Task: estimate the r²SCAN on r²SCAN+rVV10 geometries result for a surface Ir atom (bonded to 9 Ir, and to P of the adsorbate; 1.0 Å below the adsorbate-free surface's top heavy atom) beside intact adsorbed PCl3 on Ir(111), with a quarter layer of O in fcc hollows (2×2) (coverage 0.98 per nm²) (remark: at best metastable, as a reacted form is lower).
Answer: ground-state QTAIM charge of Ir -0.15 e and Bader charge on core-ionised Ir, counting the hole's positive charge -0.29 e